formula  symmetry  case  theory  remark  result
(001)-oriented Pd$_2$Ta surface  I4/mmm  8.4 Å film  LDA  -  workfunction 5.37 eV
Ni$_7$Mn$_2$Y$_3$  C2/m  -  HSEsol  -  electronic density of states near the Fermi level (within about 0.4 eV) 0.389 states/eV per atom; spin polarization near E$_F$ -19.35 %; maximum site-projected spin moment 3.814 μ_B
ThOHCl  R-3m  sheet, 3 layers  MACE-MPA-0+D3(BJ) (machine-learned potential)  -  energy of cleavage 0.39 J/m^2
BeCN$_2$  -  (100) thin film, about 9 Å thick (on the ordered crystal's own axes), with Si for the outermost C  HSE06  -  ionization potential 5.48 eV
AlGa$_5$N$_2$As$_4$  P3m1  neutral $\mathrm{Ga_{As}}$ (site 3 of 4), 48-atom cell  PBEsol  -  average displacement of first-nearest-neighbor atoms away from the defect site -0.017 angstrom; largest host-atom relaxation distance 0.094 angstrom
(100)-oriented AgNiLaSi$_2$ surface  P4/nmm  6.3 Å film  r2SCAN  doubtful  electronic density of states near the Fermi level (within about 0.2 eV) 0.665 states/eV per atom
In3GaAs2Sb2  C2/m  -  PET-MAD-S 1.6 (machine-learned potential)  -  V/N 24.5 Å3/atom
Al$_9$Co$_2$Sr  P6/mmm  $\mathrm{Pt_{Co}}$, 1 in 4  r2SCAN  -  electronic density of states near the Fermi level (within about 0.4 eV) 0.185 states/eV per atom
Ge$_5$Si  R32  neutral $\mathrm{Li_{i}}$, 48-atom cell, Ge-rich  BEEF-vdW  doubtful: it includes the strain energy of another functional's geometry  energy of formation 0.39 eV
NbTl$_3$O$_4$  Imm2  $\mathrm{Cd_{Tl}}$ (3-fold site), 1 in 12  PBEsol  -  M$_{tot}$ per cell 1 μ_B; maximum site-projected spin moment 0.118 μ_B
(010)-oriented HgCu$_2$GeS$_3$Te surface  Cm  11.9 Å film  rev-vdW-DF2  -  ionization potential 5.58 eV
V$_2$ZrHfS$_8$  C2/m  free-standing 2D crystal, 1 layer  r2SCAN  -  magnetic moment 0.17 μB per atom
IrThSi$_3$  I4mm  -  r2SCAN  -  electronic density of states near the Fermi level (within about 0.2 eV) 0.354 states/eV per atom
Cd4HgSeTe4  Cm  (010) surface, 6.8 Å film  r²SCAN+D3(BJ)+SOC  doubtful: it includes the strain energy of another functional's geometry  surface energy per unit area 0.37 J/m^2
TaNbW2S8  P-6m2  -  r²SCAN+D3(BJ)  -  lattice constant a 3.245 angstrom; c-axis lattice parameter 24.57 angstrom
NiGaSnSiO6  R3  -  r2SCAN  -  electronic density of states near the Fermi level (within about 0.4 eV) 0.222 states/eV per atom; spin polarization near E$_F$ -20.36 %; maximum site-projected spin moment 1.642 μ_B
Al$_4$YMg  P$\bar{3}$m1  -  HSE06  -  computed E$_{gap}$ 0.00 eV
Cr$_3$N  P312  neutral $\mathrm{He_{i}}$, 24-atom cell, N-rich  r2SCAN  doubtful  energy of formation 3.34 eV
(001)-oriented MgLiCl$_2$Br surface  P2$_1$/m  9.0 Å film  SG4  -  surface energy per unit area 0.20 J/m^2
BaAg2Sb2  Cmme  Sr substituting for Ba, 1 in 6  r2SCAN  -  energy of substitution 0.45 eV
(010)-oriented VNb$_2$Ta$_3$C$_6$ surface  C2/m  14.0 Å film  r2SCAN  -  computed E$_{gap}$ 0.00 eV
eulytite (Bi$_4$Si$_3$O$_{12}$)  -  $\mathrm{Rh_{Si}}$, 1 in 6  LMBJ  -  M$_{tot}$ per cell 1 μ_B; maximum site-projected spin moment 0.645 μ_B
ZrGe$_2$Si$_3$N$_8$  Imm2  $\mathrm{O_{N}}$ (next to 1 Ge and 3 Si), 1 in 16  MACE-MPA-0 (machine-learned potential)  -  energy of substitution -2.44 eV
(11$\bar{2}$0)-oriented Na$_6$AsBi surface  P$\bar{6}$m2  5.2 Å film  PBEsol  -  surface energy per unit area 0.30 J/m^2
Nb$_3$S$_4$  P$\bar{3}$m1  $\mathrm{Zr_{Nb}}$ (site 1 of 2), 1 in 12  rVV10  -  electronic density of states near the Fermi level (within about 0.4 eV) 0.323 states/eV per atom
Ru$_3$Ta$_2$Si$_2$  R3m  neutral $\mathrm{Si_{Ru}}$ (site 1 of 3), 28-atom cell  LDA  -  computed largest energy gap near the Fermi level 0.233 eV; computed occupied-unoccupied gap 0.000 eV
TaTe2  P-6m2  sheet, 1 layer  LDA  -  energy of cleavage 0.48 J/m^2
(100)-oriented WTa$_2$Si$_2$ surface  P4/mbm  13.1 Å film  HISS  -  computed E$_{gap}$ 0.00 eV
HgGeF6  R-3  neutral F vacancy, 32-atom cell  r2SCAN  -  average displacement of first-nearest-neighbor atoms away from the defect site 0.395 angstrom; largest host-atom relaxation distance 0.681 angstrom
SrAuBi  P63/mmc  Se substituting for Bi, 1 in 8  HSE06  -  computed occupied-unoccupied gap 0.000 eV
(001)-oriented WV$_2$Si$_6$ surface  C222  6.4 Å film  HISS  -  workfunction 4.28 eV
ZrScN$_2$  R$\bar{3}$m  -  r2SCAN  -  electronic density of states near the Fermi level (within about 0.2 eV) 0.241 states/eV per atom; mean Fermi speed 8.182 10⁵ m/s